Ta2CN [P3m1] | DFT-PBE | density of states N(E) averaged over approximately E_F ± 0.4 eV: 0.542 states/eV per atom
LaSc2S3 [Immm] | DFT-PBE | density of states N(E) averaged over approximately E_F ± 0.4 eV: 0.546 states/eV per atom | ΔE_mix vs. Fm-3m LaS and Fm-3m ScS: 89.19 meV atom⁻¹